DFT results

Nb2PtS6, atomically thin sheet / HSE03 / density of states within about 0.4 eV of the Fermi energy: 0.091 states/eV per atom
Ba3ZrRu2O9 in P63/mmc / PBEsol / density of states within about 0.4 eV of the Fermi energy: 0.475 states/eV per atom
AgTbTe2 in P-42_1m, No. 113, (001) slab, 9.4 Å film / PBEsol (remark: not the ground state) / surface energy per unit area: 0.35 J/m^2
Cu7Ag3 in P4/mmm, No. 123, (101) slab, 11.2 Å film / PBEsol / surface energy per unit area: 1.58 J/m^2